Computed values

Q: What does r2SCAN+rVV10 give for CsPuSeS [R3m]?
A: The effective mass of electrons in the (001) plane is 7.4 mₑ.

Q: What does DFT-r2SCAN give for Ru$_{2}$AuGa$_{3}$ [P4/mmm]?
A: The compression modulus is 179 GPa.

Task: estimate the DFT-r2SCAN result for Sc$_{2}$NiIr$_{5}$B$_{2}$ [P4/mbm].
Answer: calculated bandgap 0.00 eV

Task: estimate the DFT-r2SCAN result for CrMn$_{2}$Co [P4/mmm].
Answer: density of states at the Fermi level 0.23 per eV per atom

Task: estimate the r2SCAN+U result for Sr$_{3}$Mn$_{2}$O$_{6}$ [R$\bar{3}$c].
Answer: conduction-band density-of-states effective mass 11 mₑ, effective density of states for electrons at T = 300 K 9.2e+20 cm⁻³, energy offset of the next same-spin conduction band 0.00 eV, exchange splitting between the conduction band minima of the two spin channels 0.42 eV, hole effective mass 4.4 mₑ and DOS effective mass m*$_{DOS}$ (holes) 7.1 mₑ

Task: estimate the DFT-r2SCAN result for BaBiF$_{7}$ [P2$_{1}$/c].
Answer: zz component of the Ba electric-field-gradient tensor in its principal axis system 5.73 ×10²¹ V/m², EFG asymmetry parameter η at the Ba site 0.45, Ba quadrupolar coupling magnitude 32.7 MHz, position of the highest-frequency peak in the barium NQR spectrum 16.9 MHz, zz component of the Bi electric-field-gradient tensor in its principal axis system 7.99 ×10²¹ V/m² and EFG asymmetry parameter η at the Bi site 0.73

Q: What does DFT-r2SCAN give for Ni$_{2}$RhCu$_{3}$ [P2$_{1}$/m]?
A: The ⟨V$_{Bader}$⟩(Ni) is 11.1 Å^3, the ⟨V$_{Bader}$⟩(Rh) is 15.0 Å^3 and the ⟨V$_{Bader}$⟩(Cu) is 11.1 Å^3.

Q: What does DFT-r2SCAN give for Pd3CrO6 [Cmmm]?
A: The ⟨q$_{Bader}$⟩(Pd) is 1.23 e, the ⟨q$_{Bader}$⟩(Cr) is 1.86 e and the ⟨q$_{Bader}$⟩(O) is -0.93 e.

Task: estimate the r2SCAN+rVV10 shifted to the HSE06 gap result for NaLi$_{4}$I$_{5}$ [I4/mmm].
Answer: photon energy at which the direct absorption coefficient reaches 1 μm⁻¹ 5.19 eV, calculated absorption edge offset above E$_{g}$ 0.03 eV, photon energy at which the direct absorption coefficient reaches 10 μm⁻¹ 5.80 eV, 589 nm absorption coefficient due to k-conserving transitions 0.00 per μm and ideal solar cell efficiency η (thickness L = 0.5 μm, direct absorption) 0.0 %

Q: What does r2SCAN+U give for MgMnF$_{4}$ [P2$_{1}$/c]?
A: The compression modulus is 97 GPa.

Task: estimate the r2SCAN+rVV10 result for KGaAl$_{2}$Br$_{8}$ [R$\bar{3}$].
Answer: E$_{form}$ -1.28 eV per atom

Task: estimate the DFT-r2SCAN result for Y$_{5}$ScAu$_{6}$ [Immm].
Answer: imaginary part of the interband dielectric function at 3 eV 6.5 and imaginary part of the interband dielectric function at 5 eV 6.4

Q: What does DFT-r2SCAN give for Ag$_{5}$PS$_{4}$Br$_{2}$ [Amm2]?
A: The hole mass along the b-axis is 0.97 mₑ, the m$_{h}$* (∥ a) is 2.1 mₑ and the c-axis hole mass m$_{h}$,c is 2.4 mₑ.

Q: What does DFT-r2SCAN give for Cu2IrO5 [C2/c]?
A: The Drude plasma energy ħΩ_p is 1.09 eV, the rms Fermi velocity ⟨v_F²⟩^(1/2) is 1.11 ×10⁵ m/s, the ρλ is 48.6 ×10⁻¹⁶ Ω m², the min. plasma freq. is 0.86 eV, the maximum plasma energy ħω_p is 1.32 eV and the resistivity × MFP along the best axis is 33.2 ×10⁻¹⁶ Ω m².

Q: What does DFT-r2SCAN give for Pa2Ru6P [Fm-3m]?
A: The CIE L* is 76, the CIELAB a* (+ red, − green) is 3, the yellowness (b*) is -2 and the CIELAB chroma C* is 4.

Q: What does DFT-r2SCAN give for CaYPd [I4mm]?
A: The Drude plasma energy ħΩ_p is 4.33 eV, the rms Fermi velocity ⟨v_F²⟩^(1/2) is 5.32 ×10⁵ m/s, the ρλ is 15.4 ×10⁻¹⁶ Ω m², the min. plasma freq. is 4.27 eV, the maximum plasma energy ħω_p is 4.44 eV and the resistivity × MFP along the best axis is 15.1 ×10⁻¹⁶ Ω m².

Q: What does DFT-r2SCAN give for Pd$_{2}$VTe$_{4}$ [C2/m]?
A: The zz component of the Pd electric-field-gradient tensor in its principal axis system is -0.52 ×10²¹ V/m², the EFG asymmetry parameter η at the Pd site is 0.28, the Pd quadrupolar coupling magnitude is 8.36 MHz, the position of the highest-frequency peak in the palladium NQR spectrum is 2.47 MHz, the zz component of the V electric-field-gradient tensor in its principal axis system is -3.09 ×10²¹ V/m² and the EFG asymmetry parameter η at the V site is 0.64.

Task: estimate the r2SCAN+rVV10 result for HgCd$_{3}$Te$_{4}$ [I$\bar{4}$2m].
Answer: energy separation between the two highest valence bands 0.00 eV

Task: estimate the DFT-r2SCAN result for Pd$_{3}$Au$_{4}$Zn [C2/m].
Answer: absorption cross section per particle volume (C$_{abs}$/V) for a small sphere immersed in water, 400 to 700 nm 21 μm²/μm³ and absorption cross section per particle volume (C$_{abs}$/V) for a small sphere immersed in water, 700 to 1350 nm 4.0 μm²/μm³

Task: estimate the r2SCAN+rVV10 result for AgC$_{2}$N$_{2}$H$_{4}$S [P$\bar{1}$].
Answer: energy above the ground-state hull 173 meV atom⁻¹, cohesive energy 4.12 eV per atom and theoretical density 2.83 g/cm³

Task: estimate the DFT-r2SCAN result for the 155Gd Mössbauer spectrum of Gd2TcGa6 [Fm-3m].
Answer: Gd IS (vs. SmPd$_{3}$ source) 0.65 mm/s and eQV_zz(Gd) 0.00 mm/s

Q: What does DFT-r2SCAN give for Ca$_{6}$Rh$_{2}$In [Immm]?
A: The Rh–Rh nearest-neighbor distance is 2.72 Å, the shortest Ca–Rh bond length is 2.87 Å, the shortest Rh–In bond length is 2.94 Å and the shortest Ca–In bond length is 3.27 Å.

Task: estimate the DFT-r2SCAN result for Ca2NiIr3As4 [P-4m2].
Answer: product of resistivity and electron mean free path along the least favourable axis 55.3 ×10⁻¹⁶ Ω m²

Task: estimate the DFT-r2SCAN result for MgCr$_{4}$S$_{8}$ [R$\bar{3}$m].
Answer: magnetic moment 0.77 μ_B/atom